Computed values

compound  symmetry  method  result
Al2FeO12P3  No. 161  r²SCAN+U  formation energy -2.62 eV/atom
monoclinic ZrO2  P21/c  an optimally tuned hybrid (PBE-based, with a spin-orbit correction)  calculated excess of the least direct gap over the band gap, by the optimally tuned hybrid 0.05 eV